First-principles data

Task: estimate the transition-state theory on rev-vdW-DF2//r2SCAN+rVV10 result for bis(cyclopentadienyl)cobalt adsorbed on a full inhibitor layer of acetic acid (bound by AcOH + OH* → C2H3O2* + H2O; 3.4 per nm²) on amorphous SiO2 surface with an OH density of 4.1 nm⁻² (1.45 nm² cell) (remark: not checked against measurements; one patch of a glass that a learned potential made; the slab has a lower form; with estimated vibrations).
Answer: Arrhenius activation energy of molecular desorption at 250 °C 0.43 eV, decadic logarithm of the molecular desorption rate constant in s⁻¹ at 150 °C 11.1, decadic logarithm of the molecular desorption rate constant in s⁻¹ at 250 °C 12.1 and decadic logarithm of the molecular desorption rate constant in s⁻¹ at 350 °C 12.7

Q: What does transition-state theory on r2SCAN+rVV10 give for methoxo(methyl)bis(methylcyclopentadienyl)hafnium adsorbed on clean Cu(111) (1.48 nm² cell)?
A: The Arrhenius activation energy of molecular desorption at 250 °C is 1.13 eV, the log10 of the attempt frequency for molecular desorption in s⁻¹ at 250 °C is 18.1, the decadic logarithm of the molecular desorption rate constant in s⁻¹ at 150 °C is 4.6, the decadic logarithm of the molecular desorption rate constant in s⁻¹ at 250 °C is 7.2, the decadic logarithm of the molecular desorption rate constant in s⁻¹ at 350 °C is 9.0 and the decadic logarithm of the molecular desorption rate constant in s⁻¹ at 450 °C is 10.2.

Task: estimate the transition-state theory on HSE06-D3(BJ)//r2SCAN+rVV10 result for iodoethane adsorbed on amorphous HfO2 surface with an OH density of 6.7 nm⁻² (1.19 nm² cell) (remark: not checked against measurements; one patch of a glass that a learned potential made).
Answer: Arrhenius activation energy of molecular desorption at 250 °C 0.92 eV, decadic logarithm of the molecular desorption rate constant in s⁻¹ at 150 °C 5.3, decadic logarithm of the molecular desorption rate constant in s⁻¹ at 250 °C 7.4, decadic logarithm of the molecular desorption rate constant in s⁻¹ at 350 °C 8.8 and decadic logarithm of the molecular desorption rate constant in s⁻¹ at 450 °C 9.8

Q: What does transition-state theory on ωB97M-V//r2SCAN+rVV10 give for MoO2Cl2 adsorbed on a full inhibitor layer of benzotriazole (bound by benzotriazole + NH2* → C6H4N3* + NH3; 3.4 per nm²) on amorphous Si3N4 surface with 4.3 NH2 nm⁻² and 4.3 NH nm⁻² (1.16 nm² cell) (remark: not checked against measurements; one patch of a glass that a learned potential made; the slab has a lower form; with estimated vibrations)?
A: The Arrhenius activation energy of molecular desorption at 400 °C is 0.88 eV, the decadic logarithm of the molecular desorption rate constant in s⁻¹ at 250 °C is 9.2, the decadic logarithm of the molecular desorption rate constant in s⁻¹ at 400 °C is 11.1 and the decadic logarithm of the molecular desorption rate constant in s⁻¹ at 550 °C is 12.3.

Q: What does transition-state theory on r2SCAN+rVV10 give for tetrakis(dimethylamido)hafnium adsorbed on a full inhibitor layer of p-toluidine (bound by toluidine → C7H8N* + ½ H2; 2.0 per nm²), less one molecule per cell, on clean W(110) (1.48 nm² cell) (remark: not checked against measurements; with estimated vibrations)?
A: The Arrhenius activation energy of molecular desorption at 250 °C is 1.24 eV, the log10 of the attempt frequency for molecular desorption in s⁻¹ at 250 °C is 23.7, the decadic logarithm of the molecular desorption rate constant in s⁻¹ at 150 °C is 8.9 and the decadic logarithm of the molecular desorption rate constant in s⁻¹ at 250 °C is 11.8.

Q: What does transition-state theory on optB88-vdW//r2SCAN+rVV10 give for tetrakis(dimethylamido)hafnium adsorbed on a full inhibitor layer of hexafluoroacetylacetone (enol) (bound by Hhfac → C5HO2F6* + ½ H2; 2.5 per nm²) on bare Ru(0001) (1.57 nm² cell) (remark: not checked against measurements; with estimated vibrations)?
A: The Arrhenius activation energy of molecular desorption at 250 °C is 0.98 eV, the decadic logarithm of the molecular desorption rate constant in s⁻¹ at 150 °C is 7.5, the decadic logarithm of the molecular desorption rate constant in s⁻¹ at 250 °C is 9.7 and the decadic logarithm of the molecular desorption rate constant in s⁻¹ at 350 °C is 11.2.

Task: estimate the transition-state theory on HSE06-D3(BJ)//r2SCAN+rVV10 result for tetrakis(dimethylamido)hafnium adsorbed on amorphous InGaZnO4 with 6.9 OH per nm² (1.16 nm² cell) (remark: not checked against measurements; a lower, reacted state exists; one patch of a glass that a learned potential made; the slab has a lower form).
Answer: Arrhenius activation energy of molecular desorption at 250 °C 2.63 eV, decadic logarithm of the molecular desorption rate constant in s⁻¹ at 150 °C -8.4, decadic logarithm of the molecular desorption rate constant in s⁻¹ at 250 °C -2.4, decadic logarithm of the molecular desorption rate constant in s⁻¹ at 350 °C 1.7 and decadic logarithm of the molecular desorption rate constant in s⁻¹ at 450 °C 4.6

Task: estimate the transition-state theory on r2SCAN+rVV10 result for bis(cyclopentadienyl)dihydridomolybdenum adsorbed on a full inhibitor layer of (dimethylamino)trimethylsilane (bound by SiMe3(NMe2) + H* → SiC3H9* + C2H7N; 2.7 per nm²) on amorphous Al2O3 with 7.2 OH per nm² (1.11 nm² cell) (remark: not checked against measurements; one patch of a glass that a learned potential made; the slab has a lower form; with estimated vibrations).
Answer: Arrhenius activation energy of molecular desorption at 250 °C 0.53 eV, log10 of the attempt frequency for molecular desorption in s⁻¹ at 250 °C 17.0, decadic logarithm of the molecular desorption rate constant in s⁻¹ at 150 °C 10.8, decadic logarithm of the molecular desorption rate constant in s⁻¹ at 250 °C 12.0 and decadic logarithm of the molecular desorption rate constant in s⁻¹ at 350 °C 12.8

Task: estimate the transition-state theory on HSE06-D3(BJ)//r2SCAN+rVV10 result for butanethiol adsorbed on Si(100)-(2×1), with one OH and one H on each dimer, and every OH on the same side of the row (1.18 nm² cell) (remark: not checked against measurements).
Answer: Arrhenius activation energy of molecular desorption at 250 °C 0.60 eV, decadic logarithm of the molecular desorption rate constant in s⁻¹ at 150 °C 10.6, decadic logarithm of the molecular desorption rate constant in s⁻¹ at 250 °C 12.0 and decadic logarithm of the molecular desorption rate constant in s⁻¹ at 350 °C 12.9

Q: What does transition-state theory on rev-vdW-DF2//r2SCAN+rVV10 give for (2,4-dimethylpentadienyl)(ethylcyclopentadienyl)ruthenium adsorbed on a full inhibitor layer of trimethoxy(propyl)silane (bound by Si(nPr)(OMe)3 → SiC5H13O2* + CH3O*; 1.7 per nm²), less one molecule per cell, on TiN (100), bare (1.78 nm² cell) (remark: not checked against measurements; its electronic state is in doubt; with estimated vibrations)?
A: The Arrhenius activation energy of molecular desorption at 250 °C is 0.72 eV, the decadic logarithm of the molecular desorption rate constant in s⁻¹ at 150 °C is 10.3, the decadic logarithm of the molecular desorption rate constant in s⁻¹ at 250 °C is 12.0 and the decadic logarithm of the molecular desorption rate constant in s⁻¹ at 350 °C is 13.1.

Q: What does transition-state theory on r2SCAN+rVV10 give for tetrakis(dimethylamido)hafnium adsorbed on a full inhibitor layer of 3-hexyne (bound by hexyne + H* → C6H11*; 2.8 per nm²), less one molecule per cell, on Cu2O(100) with bridging OH at an areal density of 5.6/nm², standing in for copper's native oxide (1.43 nm² cell) (remark: not checked against measurements; with estimated vibrations)?
A: The Arrhenius activation energy of molecular desorption at 250 °C is 0.73 eV, the log10 of the attempt frequency for molecular desorption in s⁻¹ at 250 °C is 19.1, the decadic logarithm of the molecular desorption rate constant in s⁻¹ at 150 °C is 10.3 and the decadic logarithm of the molecular desorption rate constant in s⁻¹ at 250 °C is 12.0.

Task: estimate the transition-state theory on rev-vdW-DF2//r2SCAN+rVV10 result for bis(ethylcyclopentadienyl)ruthenium adsorbed on a full inhibitor layer of (dimethylamino)trimethylsilane (bound by SiMe3(NMe2) + H* → SiC3H9* + C2H7N; 3.9 per nm²), less one molecule per cell, on amorphous Ta2O5 surface with an OH density of 4.7 nm⁻² (1.27 nm² cell) (remark: not checked against measurements; crowded by its periodic images; one patch of a glass that a learned potential made; the slab has a lower form; with estimated vibrations).
Answer: Arrhenius activation energy of molecular desorption at 250 °C 0.59 eV, decadic logarithm of the molecular desorption rate constant in s⁻¹ at 150 °C 11.2 and decadic logarithm of the molecular desorption rate constant in s⁻¹ at 250 °C 12.6

Q: What does transition-state theory on optB88-vdW//r2SCAN+rVV10 give for Hf(NO3)4 adsorbed on clean Co(0001) (0.84 nm² cell) (remark: not checked against measurements; a lower, reacted state exists)?
A: The Arrhenius activation energy of molecular desorption at 250 °C is 2.31 eV, the decadic logarithm of the molecular desorption rate constant in s⁻¹ at 150 °C is -8.0, the decadic logarithm of the molecular desorption rate constant in s⁻¹ at 250 °C is -2.7, the decadic logarithm of the molecular desorption rate constant in s⁻¹ at 350 °C is 0.8 and the decadic logarithm of the molecular desorption rate constant in s⁻¹ at 450 °C is 3.4.

Q: What does transition-state theory on optB88-vdW//r2SCAN+rVV10 give for bis(ethylbenzene)molybdenum adsorbed on a full inhibitor layer of ethanol (bound by EtOH → C2H5O* + ½ H2; 5.9 per nm²), less one molecule per cell, on clean Mo(110) (1.54 nm² cell) (remark: not checked against measurements; the reference layer relaxed to a lower form; with estimated vibrations)?
A: The Arrhenius activation energy of molecular desorption at 250 °C is 0.82 eV, the decadic logarithm of the molecular desorption rate constant in s⁻¹ at 150 °C is 8.7, the decadic logarithm of the molecular desorption rate constant in s⁻¹ at 250 °C is 10.6 and the decadic logarithm of the molecular desorption rate constant in s⁻¹ at 350 °C is 11.8.

Task: estimate the transition-state theory on HSE06-D3(BJ)//r2SCAN+rVV10 result for tricarbonyl(1,3-cyclohexadiene)ruthenium adsorbed on AlN(0001) with 3/4 ML NH2 and 1/4 ML NH3 on the top-layer Al atoms (1.00 nm² cell) (remark: not checked against measurements; the polar slab has an unscreened field).
Answer: Arrhenius activation energy of molecular desorption at 250 °C 0.52 eV, decadic logarithm of the molecular desorption rate constant in s⁻¹ at 150 °C 11.5 and decadic logarithm of the molecular desorption rate constant in s⁻¹ at 250 °C 12.7

Q: What does transition-state theory on r2SCAN+rVV10 give for methoxo(methyl)bis(methylcyclopentadienyl)hafnium adsorbed on amorphous WO3 with 4.1 OH per nm² (a model of tungsten's native oxide) (1.46 nm² cell) (remark: not checked against measurements; one patch of a glass that a learned potential made)?
A: The Arrhenius activation energy of molecular desorption at 250 °C is 1.27 eV, the log10 of the attempt frequency for molecular desorption in s⁻¹ at 250 °C is 21.2, the decadic logarithm of the molecular desorption rate constant in s⁻¹ at 150 °C is 6.1, the decadic logarithm of the molecular desorption rate constant in s⁻¹ at 250 °C is 9.0, the decadic logarithm of the molecular desorption rate constant in s⁻¹ at 350 °C is 10.9 and the decadic logarithm of the molecular desorption rate constant in s⁻¹ at 450 °C is 12.3.